Within PBEsol+SOC, Al2 Co3 Cu1 (P4mm) (ε_biax = +1.5% in the (001) plane) is found to have an electronic density of states near the Fermi level (within about 0.2 eV) of 0.741 states/eV per atom, a largest on-site spin moment of 1.358 μ_B and a maximum on-site orbital magnetic moment (absolute value) of 0.049 μ_B. Within SevenNet-0 (machine-learned potential), Sc2InO (R-3m) (remark: doubtful: it relaxed to a cell whose proportions differ from the given one's by over 8%) is found to have a Hill-averaged shear modulus GH of 26.94 GPa, a Young's modulus E in the Hill approximation of 74.56 GPa, a stiffness matrix element C11 of 137.3 GPa, a stiffness matrix element C12 of 92.71 GPa, a stiffness matrix element C13 of 92.84 GPa and a stiffness matrix element C33 of 129.1 GPa. Ca1 Cr1 Mn1 P2 (I-4m2) (+3% biaxial strain in (100), no Poisson relaxation) was studied in GGA-PBEsol, where its magnetization M equals 0.62 μB/atom. Zr3S5Te (P31m) was studied in rVV10, where its formation energy from the elements equals -1.55 eV per atom. Within GGA-PBEsol, As1 Lu1 O8 Ta1 Y1 (I-4m2) is found to have a wavenumber of the lowest-lying optical phonon at the Brillouin zone centre (negative if imaginary) of 76.29 cm⁻¹, a one-third of the trace of the high-frequency dielectric tensor of 3.840, a static refractive index n(0) averaged over directions of 1.960 and a linear birefringence (e-ray index minus o-ray index) of 0.163. Within SevenNet-l3i5 (machine-learned potential), In2 Os1 Ti1 (F-43m) is found to have an average volume per atom of 18.5 Å3/atom. Within HISS+SOC, BaSrMgAs2 (Cmc21) (at 2 GPa) is found to have a calculated smallest valence-to-conduction band gap at the same k-point of 1.853 eV. Tl2ZrCl4IBr (Cm) (+3% biaxial strain in the (001) plane) was studied in vdW-DF3-opt1, where its average volume per atom equals 30.7 Å3/atom. Ag1 In1 Ni2 (P6₃/mmc) (constrained to the MgNi₂In lattice) was studied in r2SCAN+rVV10 (remark: doubtful: the average over energy may be far from the value at the Fermi level itself, and can even change the other way), where its electronic density of states near the Fermi level (within about 0.2 eV) equals 0.612 states/eV per atom. Within HSE, Cd2Pb2SSe2Te (Amm2) is found to have a calculated smallest valence-to-conduction band gap at the same k-point of 1.469 eV. Hf2MoCu (P4/mmm) was studied in TM, where its formation energy from the elements equals -0.12 eV per atom. Within PET-MAD-S 1.6 (machine-learned potential), Na1 S1 Se2 Tl1 (Cm) (remark: doubtful: it relaxed to a cell whose proportions differ from the given one's by over 8%) is found to have an average volume per atom of 28.6 Å3/atom.